Compound	Symmetry	Case	Theory	Remark	Result
nickel monosilicide (NiSi)	Pnma	substitutional As-As pair on Si sites, MnP type structure, 96-site supercell, 3.19 Å apart, on lattice sites 3.16 Å apart, sharing 2 host neighbours	PBEsol on rescaled r²SCAN geometries	not checked against measurements	binding energy of the complex (positive if association is favoured) 0.021 eV
one V atom on free-standing monolayer 1H-WSe2 with a vacancy of one W and all its six Se neighbours	-	-	r²SCAN+rVV10	this method missed its lab check; includes a lasting relaxation of the sheet; the empty opening is metastable	E_bind at the most favourable binding site, free-atom reference, positive when bound 6.53 eV; saddle-point energy for permeation relative to the free atom -5.54 eV; most favourable site energy per V atom relative to bulk V -1.62 eV; transition-state energy for passing through the sheet, relative to bulk V -0.63 eV; energy relative to an adatom on the pristine sheet at its deepest site -4.98 eV; transition-state energy for passing through the sheet, relative to an adatom on the pristine sheet -4.00 eV
molybdenum (Mo)	Im-3m	O_i–P_Mo defect pair, 108-site supercell, 1.81 Å apart, sharing no host neighbours, O beside 5 Mo	DFT-r2SCAN	not checked against measurements; the interaction reaches far, so further shells and periodic images may matter	binding energy of the complex (positive if association is favoured) 0.772 eV
Ru	P63/mmc	Al-S pair (Al on Ru's site and S on Ru's site), 96-site supercell, 3.73 Å apart, on lattice sites 4.27 Å apart, sharing 3 host neighbours	PBEsol on rescaled r²SCAN geometries	the same calculation in r2SCAN missed its lab check on indium's pairs in Cu and Ag; the interaction reaches far, so further shells and periodic images may matter	binding energy of the complex (positive if association is favoured) -0.128 eV
single Sr atom on free-standing monolayer 1H-MoTe2 with a single Mo vacancy	-	-	r²SCAN+rVV10	this method missed its lab check	E_bind at the most favourable binding site, free-atom reference, positive when bound 4.29 eV; saddle-point energy for permeation relative to the free atom -1.96 eV; most favourable site energy per Sr atom relative to bulk Sr -2.31 eV; transition-state energy for passing through the sheet, relative to bulk Sr 0.02 eV; energy relative to an adatom on the pristine sheet at its deepest site -2.86 eV; transition-state energy for passing through the sheet, relative to an adatom on the pristine sheet -0.54 eV
ruthenium aluminide (RuAl)	Pm-3m	substitutional Ti-Ti pair on Al sites, CsCl type structure, 108-site supercell, 4.24 Å apart, on lattice sites 4.22 Å apart, sharing 2 host neighbours	DFT-r2SCAN	not checked against measurements	binding energy of the complex (positive if association is favoured) -0.033 eV
single Cs atom on freestanding 1H-MoTe2 monolayer with one Te vacancy in the top Te layer	-	-	r²SCAN+rVV10	this method missed its lab check	E_bind at the most favourable binding site, free-atom reference, positive when bound 2.89 eV; saddle-point energy for permeation relative to the free atom 2.18 eV; most favourable site energy per Cs atom relative to bulk Cs -2.11 eV; transition-state energy for passing through the sheet, relative to bulk Cs 2.96 eV; energy relative to an adatom on the pristine sheet at its deepest site -1.17 eV; transition-state energy for passing through the sheet, relative to an adatom on the pristine sheet 3.90 eV
copper (Cu)	Fm-3m	pair of substitutional iridium (replacing copper) and interstitial nitrogen atoms, 108-site supercell, 3.16 Å apart, sharing 3 host neighbours, N beside 6 Cu	RPBE on rescaled r²SCAN geometries	not checked against measurements	binding energy of the complex (positive if association is favoured) -0.140 eV
single Br atom on a freestanding 1H-MoS2 monolayer with one S vacancy in the top surface	-	-	RPBE-D3(0) on r²SCAN+rVV10 geometries	barely checked against measurements	E_ads at the preferred site (vs. isolated atom, > 0 if bound) 2.34 eV; E(adsorbed) − E(sheet) − ½E(Br2), deepest site -1.22 eV; deepest-site energy referenced to an adatom on the defect-free sheet -1.62 eV
cobalt (Co)	Fm-3m	C-O interstitial pair, 108-site supercell, 4.31 Å apart, sharing no host neighbours, C beside 6 Co, O beside 6 Co	DFT-r2SCAN	not checked against measurements; r2SCAN overstates cobalt's moment	binding energy of the complex (positive if association is favoured) 0.022 eV
one N atom on free-standing graphene with a Stone-Wales defect	-	-	HSE06-D3(BJ) on r²SCAN+rVV10 geometries	barely checked against measurements	E_ads at the preferred site (vs. isolated atom, > 0 if bound) 3.49 eV
Al	Fm-3m	F-N pair (F off-centre on a vacant Al site and interstitial N), 108-site supercell, 2.74 Å apart, sharing 1 host neighbour, F beside 3 Al, N beside 4 Al	RPBE on rescaled r²SCAN geometries	not checked against measurements; may include binding to the vacancy beside F; the interaction reaches far, so further shells and periodic images may matter	binding energy of the complex (positive if association is favoured) 0.276 eV